Computed values

BEEF-vdW predicts that rhombohedral Pt<sub>2</sub>Se<sub>3</sub> [R-3m] (-3% biaxial strain in the (0001) plane) has a DOS within ~0.2 eV of E<sub>F</sub> of 0.246 states/eV per atom, an E<sub>strain</sub> of 19.10 meV atom⁻¹ and an average in-plane stress (σ<sub>xx</sub> + σ<sub>yy</sub>)/2 (tensile > 0) of -4.378 GPa. optPBE-vdW gives tetragonal In<sub>2</sub>CdSc [P4/mmm] (on the lattice of ScZnIn2) a DOS within ~0.2 eV of E<sub>F</sub> of 0.360 states/eV per atom and an avg. Fermi velocity v<sub>F</sub> of 7.322 10⁵ m/s. HSE06 gives tetragonal CoTi<sub>2</sub> [I4/mmm] (-1.2% uniaxial strain along [110]) a DOS within ~0.2 eV of E<sub>F</sub> of 0.556 states/eV per atom, a spin polarization around the Fermi energy of 12.98 %, a maximum spin magnetic moment on a single atom of 1.653 μ_B, an E<sub>strain</sub> of 1.510 meV atom⁻¹ and a tension-positive uniaxial stress of -2.366 GPa. PBEsol predicts that orthorhombic Cu<sub>3</sub>Pt<sub>2</sub>CoMn<sub>2</sub> [Amm2] has a DOS within ~0.2 eV of E<sub>F</sub> of 0.654 states/eV per atom, a spin polarization around the Fermi energy of 9.65 % and a maximum spin magnetic moment on a single atom of 3.416 μ_B.